Calculated properties

Se6TaTe2W3 [#187] was studied in LDA (remark: doubtful: the average over energy may be far from the value at the Fermi level itself, and can even change the other way), where its electronic density of states near the Fermi level (within about 0.4 eV) equals 0.265 states/eV per atom.

Li2CaMgF6 [R3] was studied in SevenNet-l3i5 (machine-learned potential), where its bulk modulus equals 51 GPa.

Al4In2P5Sb [#156] was studied in LDA (remark: doubtful: it includes the strain energy of another functional's geometry), where its ΔHf equals -0.36 eV atom⁻¹.

Mg2S2SeZn [#5] was studied in r²SCAN, where its electron band mass equals 0.38 mₑ.

Within r²SCAN, Na2BePbP2 [P3m1] is found to have a ΔHf of -0.41 eV atom⁻¹.

Sc2Mg3Ge [Pm] was studied in r²SCAN, where its calculated electronic band gap equals 0.00 eV.

C2GaW3 [#194] was studied in LDA, where its atomic volume equals 12.1 Å3/atom.

Within r²SCAN, Co4Fe8Ge3Si [#215] is found to have an atomic volume of 11.4 Å3/atom.

ScHSSe [Cmc21] (+3% biaxial strain in the (010) plane) was studied in HSEsol, where its calculated direct band gap equals 2.407 eV and its median of the energy distribution of optical transitions equals 5.937 eV.

MgMnMo2O8 [#3] (ε_biax = -0.5% in the (010) plane) was studied in mTASK, where its total magnetic moment per atom equals 0.42 μB/atom.

Nb5Ni2 [I4/mmm] (at 16 GPa) was studied in r²SCAN, where its (V − V0)/V0 equals -7.108 %.

Within PBE0, Pb2Se3TeZn2 [#5] is found to have a calculated direct band gap of 2.420 eV.

Within GGA-PBEsol, Ru2CoAl4 [P4/mmm] is found to have a calculated electronic band gap of 0.00 eV.

LuNOV [#123] (ε_biax = +4.5% in the (001) plane) was studied in HSE06, where its lattice strain perpendicular to the (001) planes equals -1.302 %.

Zr3TaMn8 [R3m] (spins ferromagnetic) was studied in SOGGA, where its total magnetic moment per atom equals 0.47 μB/atom.

Within HSE06, Ga6NiSr [#123] is found to have a ΔHf of -0.41 eV atom⁻¹.